Calculated properties

At the DFT-r2SCAN level, Ba2Bi2CuZnF14 [C2/c, monoclinic] shows a net magnetic moment μ of 0.05 μ_B/atom.